Computed values

| formula | space group | system | theory | result |
|---|---|---|---|---|
| Mg4Sn3S7 | Imm2 | - | r2SCANh | computed smallest direct gap 1.212 eV |
| C₄H₇BrINTe₂ | #9 | uniaxial strain ε = +1% along [001] | r2SCAN | hole mass (harmonic mean over directions) 2.212 m_e; energy relative to the unstrained cell 0.042 meV/atom; uniaxial stress, positive in tension 0.105 GPa |
| IrCsF₆ | #166 | uniaxial strain ε = +0.75% along [0001] | r2SCAN | net magnetic moment 0.25 μB per atom |
| Co₄Al₂WMo | #38 | - | MACE-MPA-0 (machine-learned potential) | lowest optical phonon at the zone centre (negative if imaginary) 49.25 cm⁻¹ |